Calculated properties

Crystal, Symmetry, System, Method, Remark, Result
(110) Sc3MnNi2 surface, P4/mmm, t_film = 6.6 Å, DFT (r2SCAN), -, magnetic moment 0.61 μ_B/atom
La2Mn3ZnGe4, P-4m2, "neutral Ge_Mn defect (site 3 of 3), relative to the pure elements, supercell of 30 atoms", DFT (r2SCAN), doubtful, E_form 1.68 eV
Ti2TaMoC3, P-1, -, DFT (r2SCAN), -, average bond length from Mo to its 5 closest atoms 2.173 Å
(10-10) V2GaC MAX phase surface, -, t_film = 12.6 Å, r2SCAN+SOC, -, calculated band gap 0.00 eV
PdPtGe, I-4m2, -, BLYP, -, density of states within about 0.4 eV of the Fermi energy 0.319 states/eV per atom
zircon GdVO4, -, "Y_Gd defect, sublattice concentration 1/6", N12, doubtful: it includes the strain energy of another functional's geometry, ΔE_sub -0.22 eV
Ba2CaLa3Ge3Sn3, C2, -, AM05, -, calculated band gap 0.00 eV
NaTl2BiI6, R3, "Pb_Tl defect (site 1 of 2), dopant: Pb, 25%", hybrid DFT (HSE06), -, calculated widest gap in the density of states around E_F 1.596 eV; calculated E_gap (HOMO-LUMO) 1.068 eV; total spin magnetic moment of the cell 1 μB; max. atomic spin moment m_s 0.405 μB